{"formula": "monoclinic HfO2", "case": "substitutional In impurity at the Hf site (InHf), charge 0, spin 1/2, about C1 symmetry, nucleus: Hf with 7 O at 2.07 to 2.18 Å, 2.07 Å from the atom with the most spin", "xc": "DD-PBE0 on HSE06 geometries", "remark": "a lower, rearranged state exists; the isotropic part lacks core polarization", "isotropic component of the ¹⁷⁷Hf hyperfine tensor [MHz]": -21.5, "axial part (A∥ − A_iso)/2 of the ¹⁷⁷Hf hyperfine tensor [MHz]": 0.72}